First-principles data

- Zn2Br3Cl (Pmm2): r²SCAN+rVV10 m_h* (∥ a) 0.58 m0, hole effective mass along [001] 13 m0, effective mass of holes in the b direction 15 m0